orthorhombic Sr3PdAs4 in Immm, orthorhombic, ε_biax = +2.4% in the (001) plane
functional: DFT-PBEsol
atomic volume: 27.1 A^3/atom